First-principles data

r2SCAN predicts that Al$_{2}$CoFeIr$_{2}$V$_{2}$ (P$\bar{4}$m2, No. 115) has a volume-specific absorption cross-section σ$_{abs}$/V of a small sphere in H₂O (400–700 nm) of 8.8 μm²/μm³ and a volume-specific absorption cross-section σ$_{abs}$/V of a small sphere in H₂O (700–1350 nm) of 4.3 μm²/μm³.
r2SCAN+rVV10 predicts that Zr2SiAsSe2 (P-4m2) has a volume-specific absorption cross-section σ$_{abs}$/V of a small sphere in H₂O (400–700 nm) of 11 μm²/μm³ and a volume-specific absorption cross-section σ$_{abs}$/V of a small sphere in H₂O (700–1350 nm) of 6.2 μm²/μm³.
r2SCAN predicts that Co2AsTe (P-6m2) has a volume-specific absorption cross-section σ$_{abs}$/V of a small sphere in H₂O (400–700 nm) of 22 μm²/μm³ and a volume-specific absorption cross-section σ$_{abs}$/V of a small sphere in H₂O (700–1350 nm) of 5.5 μm²/μm³.
r2SCAN predicts that SrPdCu2 (Pmmn) has a volume-specific absorption cross-section σ$_{abs}$/V of a small sphere in H₂O (400–700 nm) of 25 μm²/μm³ and a volume-specific absorption cross-section σ$_{abs}$/V of a small sphere in H₂O (700–1350 nm) of 6.7 μm²/μm³.
r2SCAN gives Ti8C4O3N (R-3m) a volume-specific absorption cross-section σ$_{abs}$/V of a small sphere in H₂O (400–700 nm) of 27 μm²/μm³ and a volume-specific absorption cross-section σ$_{abs}$/V of a small sphere in H₂O (700–1350 nm) of 6.3 μm²/μm³.
r2SCAN+rVV10 predicts that AuBi$_{2}$Y (I4/mmm, No. 139) has a volume-specific absorption cross-section σ$_{abs}$/V of a small sphere in H₂O (400–700 nm) of 12 μm²/μm³ and a volume-specific absorption cross-section σ$_{abs}$/V of a small sphere in H₂O (700–1350 nm) of 3.3 μm²/μm³.
r2SCAN gives Fe$_{2}$Nb$_{3}$ (P4/mmm, No. 123) a volume-specific absorption cross-section σ$_{abs}$/V of a small sphere in H₂O (400–700 nm) of 12 μm²/μm³ and a volume-specific absorption cross-section σ$_{abs}$/V of a small sphere in H₂O (700–1350 nm) of 4.1 μm²/μm³.
r2SCAN gives GaMn$_{2}$Nb (P4/mmm, No. 123) a volume-specific absorption cross-section σ$_{abs}$/V of a small sphere in H₂O (400–700 nm) of 11 μm²/μm³ and a volume-specific absorption cross-section σ$_{abs}$/V of a small sphere in H₂O (700–1350 nm) of 6.0 μm²/μm³.
r2SCAN predicts that AlCoGa$_{2}$ (Cmcm, No. 63) has a volume-specific absorption cross-section σ$_{abs}$/V of a small sphere in H₂O (400–700 nm) of 7.3 μm²/μm³ and a volume-specific absorption cross-section σ$_{abs}$/V of a small sphere in H₂O (700–1350 nm) of 3.6 μm²/μm³.
r2SCAN gives La$_{6}$RuZn$_{2}$ (Amm2, No. 38) a volume-specific absorption cross-section σ$_{abs}$/V of a small sphere in H₂O (400–700 nm) of 16 μm²/μm³ and a volume-specific absorption cross-section σ$_{abs}$/V of a small sphere in H₂O (700–1350 nm) of 3.8 μm²/μm³.
r2SCAN predicts that MgNbAu2 (P4/mmm) has a volume-specific absorption cross-section σ$_{abs}$/V of a small sphere in H₂O (400–700 nm) of 18 μm²/μm³ and a volume-specific absorption cross-section σ$_{abs}$/V of a small sphere in H₂O (700–1350 nm) of 5.2 μm²/μm³.
r2SCAN gives AlCuGaHf (Pmmm, No. 47) a volume-specific absorption cross-section σ$_{abs}$/V of a small sphere in H₂O (400–700 nm) of 13 μm²/μm³ and a volume-specific absorption cross-section σ$_{abs}$/V of a small sphere in H₂O (700–1350 nm) of 6.8 μm²/μm³.